Calculated properties

## MoCr3Pd12 (P4/mmm)
r2SCAN results
magnetic moment: 0.00 μB per atom

## AgNiPuO6 (P-31c)
r2SCAN+U results
magnetic moment: 0.11 μB per atom

## tetragonal Cs1 F4 Ti1 (P4/nmm, no. 129)
r2SCAN+U results
magnetic moment: 0.00 μB per atom

## EuCrF5 (P21/c)
r2SCAN+U results
magnetic moment: 1.43 μB per atom

## orthorhombic As1 Cr1 Pd14 (Amm2, no. 38)
r2SCAN results
magnetic moment: 0.15 μB per atom

## monoclinic Fe1 Te2 V1 (P21/c, no. 14)
r2SCAN+rVV10 results
magnetic moment: 0.00 μB per atom

## LaMgCo (P-62m)
r2SCAN results
magnetic moment: 0.00 μB per atom

## orthorhombic Au1 Pd14 Te1 (Amm2, no. 38)
r2SCAN results
magnetic moment: 0.15 μB per atom

## monoclinic Co1 Rh1 Y3 (P21/m, no. 11)
r2SCAN results
magnetic moment: 0.00 μB per atom

## tetragonal MnCuAs (P4/nmm)
r2SCAN results
magnetic moment: 0.00 μB per atom

## LaGdPI2 (P3m1)
r2SCAN+rVV10 results
magnetic moment: 0.00 μB per atom

## monoclinic Ga4 Hg1 Mn1 Se8 (C2, no. 5)
r2SCAN+rVV10 results
magnetic moment: 0.00 μB per atom